Computed values

PBE run on monoclinic Ca2YInTe5 (No. 4) finished: E_f = -1.15 eV/atom
MACE-MPA-0 (machine-learned potential) run on MnFePtPd (P4mm) (remark: not the ground state) finished: E_f = -0.17 eV/atom